| compound | case | functional | remark | energy of the atom in the sixth layer relative to the ninth layer [eV] |
|---|---|---|---|---|
| clean Ge(001)-2×1 | neutral Si atom on Ge's site, 1.28 nm² cell | HSE06-D3(BJ)//r²SCAN+rVV10 | r2SCAN+rVV10 missed its lab check | 0.00 |